Computed values

PET-OMAD-S (machine-learned potential) run on In4BP2As3 (R3m, No. 160) (remark: without LO-TO splitting) finished: highest Γ-point phonon frequency = 689 cm⁻¹
PET-OMat-S (machine-learned potential) run on Gd2Ag2In (P4/mbm) (remark: without LO-TO splitting) finished: highest Γ-point phonon frequency = 159 cm⁻¹